DFT results

According to r2SCAN, Hf_Si near the o-Hf$_{0.5}$Zr$_{0.5}$O$_2$(100)/a-SiO$_2$ interface (4-coordinated site (all O) in amorphous SiO$_2$, 1.2 Å away from interface 2) (remark: one site in one model; a metastable level in HSE06; its rebonding leaves an atom further out short of a bond; the same calculation in HSE06 missed its lab check) has an E$_t$ − E$_V$ (+1/0, o-Hf$_{0.5}$Zr$_{0.5}$O$_2$) of 0.23 eV.